| crystal | symmetry | system | functional | remark | ⟨d(P–As)⟩ (defect P, 4 neighbors, 64-site cell, 1 k-point) [angstrom] |
|---|---|---|---|---|---|
| zinc-blende GaAs | F4̄3m | P_Ga defect, T_d configuration in charge state +1 | PBEsol at r2SCAN's lattice | the cell may be too small | 2.437 |